Sc2S3 (space group No. 148), Zr incorporated on the Sc sublattice (Zr_Sc) (site 1 of 3), 1-in-12 replacement by HSE06 => substitution energy 1.31 eV
Zn4SSeTe2 (space group No. 160), Br incorporated on the Se sublattice (Br_Se) (site 2 of 2), 1-in-6 replacement by HSE06 => substitution energy 1.69 eV
TaIrSi (space group No. 62), W incorporated on the Ta sublattice (W_Ta), 1-in-8 replacement by GGA-PBEsol => substitution energy 1.35 eV
Zr6AuSn (space group No. 200), Sb incorporated on the Sn sublattice (Sb_Sn), 1-in-4 replacement by optB88-vdW (remark: doubtful: it includes the strain energy of another functional's geometry) => substitution energy -0.15 eV
Cs2CaCd2Te4 (space group No. 2), Rb incorporated on the Cs sublattice (Rb_Cs), 1-in-8 replacement by HSE06 => substitution energy 0.14 eV
ZnSiO3 (space group No. 72), Co incorporated on the Si sublattice (Co_Si), 1-in-8 replacement by AM05 (remark: doubtful: it includes the strain energy of another functional's geometry) => substitution energy 6.91 eV
chalcopyrite ZnGeAs2 (space group No. 122), B incorporated on the Ge sublattice (B_Ge), 1-in-8 replacement by PET-OMat-S (machine-learned potential) => substitution energy 0.91 eV
Ta2PdS6 (space group No. 12), Si incorporated on the S sublattice (Si_S) (site 3 of 3), 1-in-18 replacement by PET-OMat-S (machine-learned potential) (remark: doubtful: it includes the strain energy of another functional's geometry) => substitution energy 2.28 eV